Simulation summary

ordered In0.6Al0.4P0.6As0.4 in No. 44; GGA-PBEsol; calculated smallest direct gap 0.776 eV
Hf4Se, (100) film, about 8 Å thick, with Zr for the outermost Hf; LDA; density of states within about 0.2 eV of the Fermi level 1.151 states/eV per atom
MgPbS3Sn in No. 156, Ag_{Sn} (site 1 of 2), substituted fraction x = 1/8; r²SCAN; calculated widest gap near the Fermi level 0.559 eV; calculated gap between filled and empty levels 0.000 eV
Hf4N4Ta in No. 87, (001) face, 6.8-Å-thick slab; r²SCAN+SOC; density of states within about 0.2 eV of the Fermi level 0.410 states/eV per atom
Ge2NSc2V2 in No. 139, neutral Vac_{Sc}, vs. pure elements, 35 atoms/cell; GGA-PBEsol; defect formation energy 3.2 eV
InAl4As3Sb2 in C2; GGA-PBEsol; calculated smallest direct gap 1.123 eV
InPd3Ti2 in No. 164, Zr_{Ti} (next to 3 In, 8 Pd and 3 Ti), substituted fraction x = 1/12; PET-MAD-S 1.6 (machine-learned potential); substitution energy -0.3 eV
AgLa3Mg2 in No. 123, (110) face, 11.0-Å-thick slab; GGA-PBEsol; surface energy 0.9 J/m2
HfPd2Pt in No. 139, (100) face, 4.0-Å-thick slab; HSE12s; calculated band gap 0.0 eV
CuO8P2Sr2 in No. 12, Si_{P}, substituted fraction x = 1/4; GGA-PBEsol (remark: not the ground state); lattice constant a 11.51 Å; lattice constant b 5.031 Å; lattice constant c 6.648 Å; mean distance from the doped site to its 4 nearest neighbours 1.638 Å; change in volume per atom 0.423 %
BrCl2Rb in No. 166; r²SCAN; lattice constant a 6.043 Å; lattice constant c 11.66 Å
H3Sn2PCO3Cl2 in No. 2, Ge_{P}, substituted fraction x = 1/4; optB88-vdW; net spin moment of the cell 1 μB; largest spin moment on one atom 0.362 μB
Ir2La2Ni in No. 71, (100) face, 4.3-Å-thick slab; r²SCAN; density of states within about 0.2 eV of the Fermi level 0.888 states/eV per atom
AgF6Re in No. 148; r²SCAN (remark: doubtful); largest spin moment on one atom 1.191 μB
FH3K4 in No. 139; SevenNet-0+D3(BJ) (machine-learned potential); bulk modulus 26 GPa
Ag2Al3CuY3 in No. 189; PET-MAD-S 1.6 (machine-learned potential); elastic Debye temperature 328.9 K
Br3CuRb2 in No. 62, Cl_{Br} (site 1 of 3), substituted fraction x = 1/24; HSE (remark: doubtful: it includes the strain energy of another functional's geometry); substitution energy -0.2 eV
BaGe3Pt in No. 107, (100) face, 9.1-Å-thick slab; GGA-PBEsol; work function 3.8 eV
In3La3Zn8 in No. 12; HSE; density of states within about 0.4 eV of the Fermi level 0.407 states/eV per atom
FeNi2Rh in No. 139; PBEsol+DMFT; largest lasting moment of a d shell in the paramagnet 2.521 μB; largest instantaneous moment of a d shell 2.768 μB
MoP in No. 156, La_{Mo}, substituted fraction x = 1/18; GGA-PBEsol; density of states within about 0.4 eV of the Fermi level 0.429 states/eV per atom
FeMn4Ti5 in No. 123; GGA-PBEsol; volume 13 Å³/atom
Al2CaMg5 in No. 12; r²SCAN; volume 23 Å³/atom
Se3Ta in No. 11, Au_{Ta} (site 1 of 2), substituted fraction x = 1/12; LDA (remark: doubtful: it includes the strain energy of another functional's geometry); substitution energy 4.9 eV